Computed values

aqueous cleavage of the Hf-O bond of Hf(OH)3-OY(OH)2(H2O) (a cluster model of doped or mixed HfO2) by acid hydrolysis with H3O⁺, 3 additional explicit water molecules, 1 M etchant, hydrolysis by ωB97M-V/SMD//B3LYP-D4 (remark: this method missed its lab check; the metal has fewer neighbors than in many solids, so may react far more easily than its film; the metal may hold too few waters; ωB97M-V's barriers on metals are below measured ones; forms with a further bridge, which can be much lower, were left out) -> effective activation Gibbs energy at 25 °C (maximum rise above the lowest preceding minimum, reactants included) 39.5 kJ/mol, base-10 logarithm of the per-bond Eyring rate in s⁻¹ at 25 °C and an etchant concentration of 1 mol L⁻¹ 5.9
reaction cyclo[CH(SiI2)CHCHCHCH]* → (Cp)* + SiI2* on Ni/Si-terminated NiSi(111) by harmonic transition-state theory on r2SCAN+rVV10//rev-vdW-DF2 (remark: the same calculation in rev-vdW-DF2 missed its lab check on barriers; the surface itself rearranges; a bond is so stretched that an adsorbate may be little more than its pieces) -> common logarithm of the rate constant of the back reaction in s⁻¹ per site, at 300 °C and unit coverages 1.8
perovskite-type LaAlO3, (110) film at -2% biaxial strain, space group Imma, pseudocubic axes a ≤ b, single domain at 0 K and fixed strain by LDA (remark: not checked against measurements) -> secant permittivity along the film normal between ±1 MV/cm 23.3, through-thickness polarization induced by a 1 MV/cm field 1.97 μC/cm², energy density ∫E dP on charging to 1 MV/cm along the surface normal 0.99 J/cm³
amorphous SiO2 slab bearing 4.1 OH per square nanometer of surface, band of the O-H stretch of hydrogen-bonded OH bonded to Si (2 modes per cell) at the reacting site after the step O-H* + Si(nPr)(OMe)3 → O-Si(nPr)(OMe)2* + MeOH, lateral cell size 1.5 nm² by PBEsol (remark: not checked against measurements; one small patch, and a learned potential made the glass; the product may have lower forms) -> IR band intensity per simulation cell (electric field along the surface normal) 690 km/mol
gas-phase reaction CH3CH2OH + cyclo[NHSiH2NHSiH2] → CH3CH2OSiH2NHSiH2NH2, second reactant: a molecular model of a silazane ring of two Si; surface modeled: silicon nitride by PW6B95-D3(BJ)//ωB97X-D3(BJ) (remark: not checked against measurements; a structure keeps a stray imaginary mode) -> singlet TS enthalpy relative to isolated reactants (T = 298 K) 32.3 kJ/mol
Ca-substituted polar orthorhombic Hf0.5Zr0.5O2 with Ca on 3.12% of cation sites and 1.56% of the O sites vacant to compensate it, (001) film, +2% biaxial strain, one Zr16Hf15CaO63 SQS, lowest-barrier unconstrained switching path found, 32 f.u. by PBEsol (remark: not checked against measurements; the path passes a structure below both polar states; its saddle is one of uniform reversal) -> ΔE_sw (switching barrier) 14.0 meV per formula unit
a-InGaZnO (In:Ga:Zn = 3:1:2), In atom (neighbours O at 2.09, 2.13, 2.30 and 2.34 Å; H at 1.74 Å; nearest metal Ga at 3.07 Å; 1.74 Å from the defect) at interstitial H (charge -1; as H on metal; nearest metals In at 1.7 Å, Ga at 2.9 Å, In at 3.0 Å, In at 3.4 Å and In at 3.4 Å) by r2SCAN (remark: such values missed their lab check, which had only other elements; a learned potential made the glass; usually not the lowest form at this charge; the sign means little, as η is near 1) -> nuclear quadrupole interaction constant C_Q(¹¹⁵In) 418 MHz, quadrupole asymmetry parameter η 0.92
dissociative attachment process e + CF2Cl2 → F⁻ + CFCl2 in the gas phase by CCSD(T)//ωB97X-D3(BJ) (remark: not checked against measurements) -> thermochemical threshold at 0 K 1.56 eV
organosilica glass (SiCOH) with Si:CH3 = 3:2 (model composition Si27C18O45H54), reaction Si-CH3 + HF → Si-F + CH4 of one molecule with one Si-CH3 bond, after the molecule has cleaved one typical 1.83 Å bond between the attacked Si center with 3 O and 1 C ligands and a leaving C connected to 3 H and 1 Si at 108, 111 and 113 degrees to that bond by r2SCAN+rVV10 (remark: the glass is a bond-switching model) -> q_Bader(attacked Si) 3.27 e, Bader charge of the fluorine from the molecule -0.85 e
β-Si3N4(0001) surface with 6.0 NH2/nm² and 6.0 NH/nm², reaction N-MoF5* + NH3 + NH3 → N-MoF4(NH2)* + NH3·HF (co-reactant's ligand exchange; following N-H* + MoF6 → N-MoF5* + HF; the grafted Mo is bonded to one N of the surface; one surface proton has also moved), 1.50 nm² slab cell by transition-state theory on rev-vdW-DF2//r2SCAN+rVV10 (remark: r2SCAN+rVV10 missed its lab check on barriers; the products lie above the transition state; the relay never takes the proton) -> log10(k/s⁻¹) from the adsorbed state at 100 °C 1.9, log10(k/s⁻¹) from the adsorbed state at 200 °C 3.9, log10(k/s⁻¹) from the adsorbed state at 300 °C 5.3, log10(k/s⁻¹) from the adsorbed state at 400 °C 6.2
gaseous IrOF2, name: difluorooxoiridium by binary-encounter-Bethe (BEB) theory on Hartree-Fock orbitals with an ωB97M-V threshold (remark: not checked against measurements; Hartree-Fock's electronic state may differ from DFT's) -> electron-impact TICS at 12 eV 0.0465 Å², electron-impact TICS at 15 eV 0.319 Å², electron-impact TICS at 20 eV 1.24 Å², electron-impact TICS at 30 eV 3.57 Å², electron-impact TICS at 50 eV 5.98 Å², electron-impact TICS at 70 eV 6.94 Å²
amorphous oxide of In and Zn in the atomic ratio 1:3, O atom (bonded to 3 Zn; to 5 Zn without the defect; 2.96 Å from the defect) at interstitial H (charge +1; as a hydroxyl; nearest metals Zn at 2.4 Å, Zn at 2.5 Å, Zn at 2.6 Å, In at 2.7 Å and Zn at 2.8 Å) by r2SCAN (remark: not checked against measurements; a learned potential made the glass; includes a lasting rearrangement of the glass; without the cell's charged background, about 0.2 eV higher per unit of positive charge; with the core hole its sign may differ) -> initial-state chemical shift of the O 1s binding energy from its mean in the defect-free film -0.66 eV, O 1s binding energy shift in the initial-state approximation, relative to the same atom without the defect -0.78 eV
amorphous In-Ga oxide (In:Ga = 1:1), O atom (bonded to 2 In and 1 Ga at 1.84 to 2.25 Å), defect-free, quenched sample 4 by HSE06 on r2SCAN geometries (remark: such values missed their lab check; a learned potential made the glass) -> NQCC C_Q for ¹⁷O 5.83 MHz
gaseous CrO3 by PBE0-D3(BJ) -> dipole moment 2.95 D, orbital energy of the HOMO -9.34 eV, calculated E_gap (HOMO-LUMO) 4.07 eV, E_ZPVE 25.5 kJ/mol, entropy at 298 K and standard pressure 276 J/(mol K), harmonic wavenumber of the strongest infrared band 1110 cm-1
gaseous ZrCl2(NMe2)2, name: dichlorobis(dimethylamido)zirconium by PBE0-D3(BJ)//ωB97X-D3(BJ) (remark: not checked against measurements) -> vertical ionization potential 8.38 eV, first adiabatic ionization energy 7.63 eV, EA (adiabatic) 0.54 eV, anion VDE 1.13 eV
CH2CH* → CH2* + CH* on Al/Co-terminated CoAl(110) by rev-vdW-DF2 (remark: this method missed its lab check) -> activation energy (E_a) relative to the adsorbed reactant state 1.25 eV
NH* + * → H* + N* on Al/Rh-terminated RhAl(110), with * a surface site by rev-vdW-DF2 -> d(N–H) at the transition state for the bond being cleaved 1.63 Å, magnitude of the imaginary frequency at the transition state in the rigid-slab approximation 1042 cm-1, net atomic Bader charges summed over the adsorbate in the transition state -1.52 e, ZPE(TS) − ZPE(reactant state) -0.16 eV
aqueous conversion of [Ca(C4H4O6)(H2O)5] (dodecahedral, singlet, ligand bound by 2 alcohol OH and 1 carboxyl O, protonated at coordinated alcohol O ×2) to [Ca(C4H4O6)(H2O)5] (capped trigonal prismatic, singlet, ligand bound by 2 carboxyl O, protonated at alcohol O ×2), ligand, in any protonation state: L-tartrate by ωB97M-V/SMD//B3LYP-D4 with no outer waters (remark: not checked against measurements) -> standard free energy change ΔG° at 25 °C -1.0 kJ/mol
the gas-phase dissociative electron attachment e⁻ + PFCl2 → PCl2 + F⁻ by ωB97M-V//ωB97X-D3(BJ) (remark: not checked against measurements) -> thermochemical threshold at 0 K 1.72 eV
single molybdenum adatom on molybdenum (110) with tantalum on a quarter of the top-layer lattice sites by transition-state theory on PBEsol with r2SCAN+rVV10's prefactor (remark: not checked against measurements; the added element's arrangement is assumed) -> surface-diffusion hop rate per path, lowest-barrier direction, 25 °C 1.7e-07 s⁻¹, surface-diffusion hop rate per path, lowest-barrier direction, 100 °C 0.0012 s⁻¹, surface-diffusion hop rate per path, lowest-barrier direction, 250 °C 29 s⁻¹, surface-diffusion hop rate per path, lowest-barrier direction, 400 °C 7700 s⁻¹
amorphous oxide of Ga and Zn in the atomic ratio 5:1, O atom (bonded to 3 Ga and 1 Zn; 2.67 Å from the defect) at an O vacancy holding one H (charge -1; as H on metal; the missing O was bonded to 3 Ga; nearest metals Ga at 1.5 Å, Ga at 1.7 Å, Ga at 2.1 Å, Ga at 3.2 Å and Ga at 3.4 Å) by LAK on r2SCAN geometries (remark: such values missed their lab check; a learned potential made the glass; metals trap two of the electrons, and in HSE06 such forms are almost never as stable as charge +1) -> NQCC C_Q for ¹⁷O 4.15 MHz
Ru2Zr (space group #194), r²SCAN geometry by HSE06 -> ballistic-limit conductance per cross-sectional area, current crossing the (0001) plane 0.505 ×10¹⁵ S/m², ballistic-limit conductance per cross-sectional area, current crossing the (10-10) plane 0.422 ×10¹⁵ S/m², ballistic-limit conductance per cross-sectional area, current crossing the (11-20) plane 0.436 ×10¹⁵ S/m², ballistic-limit conductance per cross-sectional area, current crossing the (10-11) plane 0.461 ×10¹⁵ S/m²
Pt2Si (space group I4/mmm), off-center C on Si's site by r2SCAN -> defect relaxation volume (216-site supercell) -2.9 Å3, distance from the point-defect atom to the closest platinum atom 1.99 Å, distance of the C defect atom from the centre of its site 0.75 Å, Bader charge of the C defect atom -0.37 e
Sb-doped 4H-SiC (P6₃mc, 1.3×10²¹ cm⁻³, 2.78% of C sites substituted), r2SCAN cell dimensions of the dopant-free crystal, periodic neutral dopants, h site 4-fold coordinated by Si, local point group 3m, spin-orbit effects excluded by TASK on r2SCAN geometries (remark: not checked against measurements; another form is close in energy, and other methods may prefer it) -> Fermi level position above the CBM 0.326 eV
ordered In0.75Al0.25As (space group #215), Mg_Al defect, atomically ordered alloy by r2SCAN+rVV10 with HSE06 band edges + a hydrogenic model with r2SCAN's band mass (remark: spin-orbit coupling matters here, and is left out; this method missed its lab check) -> (0/-) CTL above the VBM 0.04 eV, (0/-) CTL below the CBM 0.99 eV
the reaction Ni(Me-amd)* + H* → Ni* + HMe-amd* on Si-terminated NiSi2(111), HMe-amd: N,N'-dimethylacetamidine, Me-amd: N,N'-dimethylacetamidinate by r2SCAN+rVV10//rev-vdW-DF2 (remark: the same calculation in rev-vdW-DF2 missed its lab check) -> E_TS − E_IS, with the reactants adsorbed separately as the initial state 1.79 eV
As DB with one Al, one Ga and one In back bond near the Al2O3/As-terminated In0.5Ga0.5As(001) interface, 1.1 Å into the In0.5Ga0.5As from interface 1, the upper As-terminated (001) face of In0.5Ga0.5As against Al2O3, total charge 0, reaction: among the atoms of As• + HF, a step that breaks F-H and forms As-H by HISS (remark: one path at one site in one model; a more direct path may be much lower; not checked against measurements) -> E_TS − E_IS 0.08 eV, backward barrier 0.89 eV
N–Hf pair (neutral atoms, isolated), lowest electronic state obtained, classical binary collision, repulsive part of the potential only, energy in the centre-of-mass frame by scalar-relativistic LDA (remark: not checked against measurements) -> σ_m at 100 eV 2.59 Å², σ_m at 300 eV 1.62 Å², σ_m at 1000 eV 0.838 Å², σ_m at 3000 eV 0.401 Å²
elementary step CNH* + * → CN* + H* on TaSi2(10-12) with Si termination by optB88-vdW//rev-vdW-DF2 (remark: the same calculation in rev-vdW-DF2 missed its lab check; the surface itself rearranges; the barrier may be far too high, as the path may not begin at the reactant's lowest pose) -> activation energy (E_a) relative to the adsorbed reactant state 1.33 eV
AlN(0001) with 3/4 ML NH2 and 1/4 ML NH3 on the top-layer Al atoms, (2,4-dimethylpentadienyl)(ethylcyclopentadienyl)ruthenium adsorbed, surface cell area 1.00 nm², p = 10 Pa by transition-state theory on ωB97M-V//r2SCAN+rVV10 (remark: not checked against measurements; crowded by its periodic images; the polar slab has an unscreened field) -> log10 of the fractional coverage of physisorbed or chemisorbed intact molecules in equilibrium with the gas at 250 °C, not counting reactions -5.7
Bi substituting for Sn in free-standing monolayer 1T-SnS2 by r2SCAN+rVV10 (remark: such values missed their lab check) -> (2+/+) CTL above the VBM -0.87 eV, (2+/+) CTL below the CBM 2.83 eV, Fermi-level position of the +2/+1 charge-state transition, with the vacuum level as zero -7.99 eV, (+/0) CTL above the VBM 0.26 eV, (+/0) CTL below the CBM 1.69 eV, Fermi-level position of the +1/0 charge-state transition, with the vacuum level as zero -6.85 eV
gas-phase reaction Ta(SiCl3)Cl4 → TaCl4 + SiCl3 by a collision-limit estimate on ωB97M(2)//PBE0-D3(BJ) (remark: not checked against measurements) -> upper-limit estimate of log10(k_∞ / s⁻¹) at T = 200 °C -2.3, upper-limit estimate of log10(k_∞ / s⁻¹) at T = 300 °C 1.5, upper-limit estimate of log10(k_∞ / s⁻¹) at T = 400 °C 4.2